{"formula": "the reaction Al(C2H5)2F* → Al(C2H5)2* + F* on Al-terminated RuAl(100)", "xc": "harmonic transition-state theory on rev-vdW-DF2", "remark": "this method missed its lab check on barriers", "log10 k_fwd (s⁻¹) at 200 °C": 3.0, "log10 k_fwd (s⁻¹) at 300 °C": 4.9, "log10 k_fwd (s⁻¹) at 400 °C": 6.2, "log10 of the site-normalized backward rate constant in s⁻¹ at unit coverages, 300 °C": 10.8, "log10 of the reactive sticking coefficient at 300 °C": 0.0}
{"formula": "gas-phase dissociative ionization e⁻ + RhCp(cod) → Rh(cod) + Cp⁺ + 2 e⁻", "case": "cod: 1,5-cyclooctadiene", "xc": "B2GP-PLYP-D3(BJ)//ωB97X-D3(BJ)", "remark": "not checked against measurements", "thermochemical onset at 0 K [eV]": 12.49}
{"formula": "one oxygen atom introduced into the amorphous Ta₂N structure", "case": "single cell, highest saddle point on the lowest-barrier percolation path, Ta neighbors at 1.95, 2.00 and 2.00 Å, no ZPE correction", "xc": "PBEsol on rescaled r2SCAN geometries", "remark": "not checked against measurements; the glass itself settled at a site, which makes this unsure; a most stable site has a host atom moved to another place, and a lower one may have been missed; for H in metallic glasses such barriers are mostly above the measured ones; a learned potential made the glass", "activation barrier for diffusion [eV]": 2.09}
{"formula": "reaction HF + GeH₂(GeH₃)₂ → GeH₂F(GeH₃) + GeH₄ in aqueous solution", "case": "purely implicit solvation in pure water, undissociated molecules at 1 M", "xc": "r2SCAN-D4/SMD//B3LYP-D4", "remark": "checked against only a few measurements; the continuum hydrates HF too weakly", "ΔG of reaction (25 °C) [kJ mol⁻¹]": -23.6}
{"formula": "wurtzite GaN with 12.5% Ca and 12.5% Hf on the cation sublattice", "case": "σ = 0, monodomain, single SQS configuration, Ga₃₆Ca₆Hf₆N₄₈", "xc": "r2SCAN+rVV10", "clamped-ion e33 [C/m²]": -0.79, "ion-relaxation contribution to e33 [C/m²]": 2.16, "clamped-ion elastic modulus C33 [GPa]": 380}
{"formula": "Mo (molybdenum)", "sg": "Im-3m, no. 229", "case": "Ru_Mo at the 1/2⟨111⟩ screw dislocation, slip vector 1/2⟨111⟩, line sense along ⟨111⟩, one defect per 8.1 Å of dislocation length", "xc": "GGA-PBEsol", "d_NN(Ru) in the bulk [Å]": 2.72, "Lowdin charge of Ru, bulk [e]": 0.14}
{"formula": "clean (010)-oriented NiSi surface (Pnma convention, b shorter than a and c)", "case": "Si atom (bonded to 3 H, and to 2 Ni and Si of the surface) of intact adsorbed SiH3, surface concentration Γ = 0.89 nm⁻²", "xc": "r2SCAN+rVV10", "remark": "the thin slab distorts; the surface is metastable, as it has a lower form; at best metastable, as a reacted form is lower", "d_min(Si–H) [Å]": 1.49, "Si-H bond length (max) [Å]": 1.65, "d_min(Si_ads–Ni_surf) [Å]": 2.31, "longest adsorbate–surface Si–Ni bond [Å]": 2.50, "length of the Si–Si bond to the surface [Å]": 2.33, "height along the surface normal, measured from the adsorbate-free slab's topmost heavy atom [Å]": 1.7}
{"formula": "HfZrO₄ (HZO)", "sg": "Pc, no. 7", "case": "point defect Mn_Hf, total magnetic moment 4 μB for q = -1 and 5 μB for q = -2", "xc": "r²SCAN", "remark": "the host also self-traps holes; such barriers missed their lab check, and real ones can be far lower", "Marcus activation energy for hole capture by the defect in charge state -2 [eV]": 0.24}
{"formula": "ZnInGaO₄ (indium gallium zinc oxide)", "sg": "R3m, no. 160", "case": "point defect Pb_Zn", "xc": "G0W0@r2SCAN + r2SCAN relaxation energies", "remark": "spin-orbit coupling matters here, and is left out; the host's gap may be too narrow; not converged with the cell's size; not checked against measurements", "transition level ε(+2/+1) measured from the VBM [eV]": 2.31, "transition level ε(+1/0) measured from the VBM [eV]": 2.57}
{"formula": "amorphous 10:1:1 indium-gallium-zinc oxide", "case": "In atom (neighbours O at 2.06, 2.09, 2.10 and 2.18 Å; nearest metal In at 3.20 Å; 2.05 Å from the defect) at an O vacancy (charge +1; the missing O was bonded to 3 In; nearest metals In at 1.7 Å, In at 2.1 Å, In at 2.7 Å, In at 3.0 Å and In at 3.5 Å)", "xc": "r²SCAN", "remark": "a learned potential made the glass; the structure isn't a minimum in HSE06; this form is never the stable one in HSE06", "l = 0 component of the spin population in the atom's PAW augmentation sphere [electrons]": 0.012, "p-electron spin moment of the atom within its PAW sphere [electrons]": 0.030, "spin-up minus spin-down d occupation in the atom's PAW sphere [electrons]": 0.013}
{"formula": "SiBr₃N(CH₃)₂ adsorbed on the Si-terminated Mo₅Si₃(110) surface", "xc": "rev-vdW-DF2", "C-N bond length of the adsorbed species [Å]": 1.47, "N-Si bond length of the adsorbed species [Å]": 1.72, "max. Si-Br bond length (adsorbate) [Å]": 2.24}
{"formula": "*Nb(CH₃)₂Cl₂ → *Nb(CH₃)Cl₂ + *CH₃ on the Si-terminated (10-12) facet of NbSi₂", "xc": "r2SCAN+rVV10//rev-vdW-DF2", "remark": "the same calculation in rev-vdW-DF2 missed its lab check; the surface itself rearranges; only an estimate, as no saddle converged", "forward barrier E_a,fwd, referenced to the adsorbed reactant [eV]": 0.02}
{"formula": "amorphous In-Ga-Zn oxide (In:Ga:Zn = 1:1:2)", "case": "Ga atom (neighbours O at 1.79, 1.81 and 1.82 Å; nearest metal In at 2.85 Å; 1.85 Å from the defect) with the most spin in its sphere at an O vacancy (charge +1; the missing O was bonded to 1 In and 2 Ga; nearest metals Ga at 1.8 Å, In at 2.3 Å, Ga at 3.0 Å, Zn at 3.1 Å and Ga at 3.4 Å)", "xc": "LAK on r2SCAN geometries", "remark": "a learned potential made the glass; it may ionize in a larger cell; this form is never the stable one in HSE06", "l = 0 component of the spin population in the atom's PAW augmentation sphere [electrons]": 0.058, "p-electron spin moment of the atom within its PAW sphere [electrons]": 0.067, "spin-up minus spin-down d occupation in the atom's PAW sphere [electrons]": 0.011}
{"formula": "gaseous AlMeBr2⁻", "case": "doublet, anion of: dibromo(methyl)aluminium", "xc": "ωB97X-D3(BJ)", "net atomic charge of aluminum in the Hirshfeld scheme [e]": 0.08, "total Hirshfeld charge of the methyl group [e]": -0.32, "Hirshfeld charge on each Br atom [e]": -0.38, "Hirshfeld ρ_s(Al)": 0.74, "Hirshfeld spin population on the methyl ligand": 0.10, "spin population (Hirshfeld) of each bromine atom": 0.08}
{"formula": "gas-phase dissociative ionization e⁻ + Si(NH2)(OMe)3 → Si(NH2)(OMe)2 + OCH3⁺ (rearranged) + 2 e⁻", "xc": "ωB97M-V//ωB97X-D3(BJ)", "remark": "not checked against measurements", "thermochemical onset at 0 K [eV]": 12.49}
{"formula": "antipolar orthorhombic (Pbca) ZrO2", "case": "clamped to the polar phase's (111) plane at -1% biaxial strain, in its own lowest orientation", "xc": "r2SCAN+rVV10", "CN_eff(Zr)": 6.8, "mean interatomic distance from Zr to its bonded neighbors [Å]": 2.144, "CN_eff(O)": 3.4, "mean interatomic distance from O to its bonded neighbors [Å]": 2.142}
{"formula": "SiCl₂F(ads) → SiCl₂(ads) + F(ads) on Si-terminated NiSi₂(111)", "xc": "RPBE//rev-vdW-DF2", "forward barrier E_a,fwd, referenced to the adsorbed reactant [eV]": 1.22}
{"formula": "regular In–O bond near the a-SiO₂/a-InGaZnO₄ interface (model 2)", "case": "0.4 Å into the amorphous SiO2 from interface 1, total charge 0, reaction: among the atoms of In-O + H2, a step that breaks H-H and forms In-H and O-H", "xc": "RPBE", "remark": "one path at one site in one model; not checked against measurements", "initial-state energy, E_IS, with the lone neutral site and H₂ in the gas phase as the energy zero [eV]": 0.47, "E_FS − E(site⁰) − E(H₂, gas) [eV]": 1.89}
{"formula": "4H-silicon carbide", "sg": "P6₃mc, no. 186", "case": "point defect Hg_Si, most favourable atomic arrangement for each defect charge", "xc": "DD-r2SCAN", "remark": "not checked against measurements", "relaxation volume for q = -1, E_F at the VBM [Å³]": 11.6, "charge-state -1 relaxation volume, Fermi level pinned to the conduction band edge [Å³]": 11.1, "slope of defect formation energy vs. (001) biaxial tensile strain, charge state -1, Fermi level at VBM [meV/%]": -244, "rate of change of the formation energy with uniaxial-stress tensile strain along [100], q = -1, Fermi energy at the valence band edge, lowest value over orientations [meV/%]": -138, "max. dE_f/dε over orientations (uniaxial stress ∥ [100], tensile ε > 0, q = -1, E_F = E_VBM) [meV/%]": -77}
{"formula": "amorphous SiO2 with 4.1 OH per nm²", "case": "reaction [C2H2N3]* + Mo(CO)6 → [C2H2N3]Mo(CO)5* + CO at a full inhibitor layer of 1,2,4-triazole (bound by triazole + OH* → C2H2N3* + H2O; 3.4 per nm²), 1.45 nm² cell, gas at 10 Pa", "xc": "transition-state theory on ωB97M-V//r2SCAN+rVV10", "remark": "not checked against measurements; an unconfirmed saddle; one patch of a glass that a learned potential made; the slab has a lower form; with estimated vibrations", "Arrhenius activation energy E_a with the adsorbed state as initial state, T = 250 °C [eV]": 1.37, "log10 of the surface reaction rate constant relative to the adsorbed state, k in s⁻¹, T = 250 °C": -0.2, "log10 k_r (reverse reaction, k_r in s⁻¹) at 250 °C": 4.0, "log10 of the probability of reaction per gas-surface collision at 250 °C": -11.5}
{"formula": "glassy In₂O₃", "case": "O atom (neighbours In at 2.16 Å (which has 5 O), In at 2.16 Å (5 O), In at 2.23 Å (5 O), In at 2.28 Å (5 O); 2.29 Å from the defect) at an O vacancy (charge +2; the missing O was bonded to 4 In; nearest metals In at 2.2 Å, In at 2.4 Å, In at 2.4 Å, In at 2.7 Å and In at 4.0 Å)", "xc": "r²SCAN", "remark": "such values missed their lab check; a learned potential made the glass", "¹⁷O quadrupolar coupling constant C_Q [MHz]": 1.46, "electric field gradient asymmetry parameter": 0.38}
{"formula": "transition state for the gas-phase ligand-exchange reaction SiCl(CH₃)₃ + Zn(C₂H₅)₂ → Si(CH₂CH₃)(CH₃)₃ + Zn(C₂H₅)Cl", "case": "singlet-state reaction", "xc": "ωB97X-D3(BJ)", "length of the forming Zn–Cl bond [Å]": 2.46, "BO_Mayer(Zn–Cl) of the forming bond": 0.41}
{"formula": "β-silicon nitride", "case": "point defect P_Si, 1×10²⁰ cm⁻³ defects in the -1 charge state, P displaced on relaxation into an interstitial–vacancy-like pair, without phonon–carrier scattering", "xc": "r2SCAN + T-matrix and Boltzmann transport", "remark": "this method missed its lab check on dopants that give free carriers; the defect's scattering is probably a little low; this method makes the pure crystal's conductivity far too high", "average phonon-defect scattering rate at 2 THz due to force-constant changes only [ns⁻¹]": 0.55, "average phonon-defect scattering rate at 3 THz due to force-constant changes only [ns⁻¹]": 6.9, "average phonon-defect scattering rate at 4 THz due to force-constant changes only [ns⁻¹]": 9.4, "average phonon-defect scattering rate at 6 THz due to force-constant changes only [ns⁻¹]": 110, "average phonon-defect scattering rate at 8 THz due to force-constant changes only [ns⁻¹]": 140, "average phonon-defect scattering rate at 12 THz due to force-constant changes only [ns⁻¹]": 130}
{"formula": "gas-phase dissociative electron attachment e⁻ + TaMeCl3 → TaCl3⁻ + CH3", "xc": "CCSD(T)//ωB97X-D3(BJ)", "remark": "not checked against measurements; a ground state's spin is unsure", "thermochemical onset at 0 K [eV]": 1.45}
{"formula": "thermal ALD of Ir on Ir(111) from Ir(C2H4)2Cp, then O2, then NH3", "case": "doses: 10 Pa for 2 s then 100 Pa for 10 s then 100 Pa for 10 s, with 5 s purges", "xc": "a mean-field microkinetic model on optB88-vdW//rev-vdW-DF2 (worse than guessing on published processes)", "remark": "this model missed its lab check; the model has no sink for the precursor's carbon, so any that stays limits growth; no growth of Ir, with solid C favoured; that may be false, as this functional puts deposition too far uphill; not yet steady", "net per-cycle Ir growth at 100 °C [atoms/nm²]": 0.00}
{"formula": "amorphous 1:1:4 indium-gallium-zinc oxide", "case": "O atom (bonded to 1 In and 3 Zn; 3.00 Å from the defect) at an O vacancy holding one H (charge +1; as H on metal; the missing O was bonded to 4 Zn; nearest metals Zn at 1.9 Å, Zn at 2.1 Å, Zn at 2.4 Å, Zn at 2.8 Å and Zn at 2.9 Å)", "xc": "r²SCAN", "remark": "such values missed their lab check; a learned potential made the glass", "¹⁷O quadrupolar coupling constant C_Q [MHz]": -3.19, "electric field gradient asymmetry parameter": 0.51}
{"formula": "monoclinic hafnia", "case": "point defect La_Hf, charge +2, spin 3/2, about C1 symmetry, nucleus: O with 1 O at 2.09 Å and 4 Hf at 2.20 to 2.45 Å, 7.0 Å from the atom with the most spin", "xc": "r2SCAN on HSE06 geometries", "remark": "a lower, rearranged state exists", "C_Q(¹⁷O) [MHz]": -6.56, "Voronoi spin population of the atom [electrons]": 0.425}
{"formula": "hydroxylated α-Al2O3(0001), with 15.3 bridging OH per nm²", "case": "F atom (bonded to W) of intact adsorbed WF6, coverage 0.73 per nm²", "xc": "HSE06 ΔSCF on r2SCAN+rVV10 geometries", "remark": "not checked against measurements; a bond of the surface opens; less sure, as electrons probably drifted into a level that the hole pulls down", "F 1s core-electron binding energy shift (ΔCEBE) relative to F bound to W in an isolated WF₆ molecule [eV]": -3.36}
{"formula": "Ge–Si bond cleavage in Ge(GeH₃)₂(OH)-SiH₃ (a cluster model of SiGe) by OH⁻ in aqueous solution", "case": "with 3 extra explicit water molecules and 1 M etchant, via an associative route", "xc": "ωB97M-V/SMD//B3LYP-D4", "remark": "this method missed its lab check", "ΔE_elec of the product complex vs. separated reactants [kJ mol⁻¹]": -56.9}
{"formula": "single Cs atom on free-standing graphene with a mono-H-terminated divacancy (4 rim atoms, one H each)", "case": "at the saddle point for penetration through the sheet", "xc": "r2SCAN+rVV10", "remark": "the spin state depends on the k-mesh", "Hirshfeld-partitioned spin magnetization on Cs [μ_B]": 0.05, "N↑ − N↓ [μ_B]": 1}
{"formula": "CF₂ adsorbed on hydroxylated wurtzite ZnO(10-10), with 3.0 terminal OH, 3.0 bridging OH and 3.0 H₂O per nm²", "case": "coverage 0.75 per nm², reacted: CHF2 (with H from the surface, on O)", "xc": "HSE06-D3//r2SCAN+rVV10", "remark": "not checked against measurements; other products may be lower", "reactive adsorption energy from the gas (negative if exothermic) [eV]": -3.13}
{"formula": "Rh", "sg": "Fm-3m", "case": "randomly placed interstitial B atoms, 5.8 per 100 lattice sites, atoms at rest, averaged over directions", "xc": "r2SCAN + Kubo-Greenwood on PBEsol geometries", "remark": "not checked against measurements", "residual (zero-temperature) resistivity [μΩ·cm]": 8.2, "specific residual resistivity of the defects ρ_0/c [μΩ cm per % of sites]": 1.4}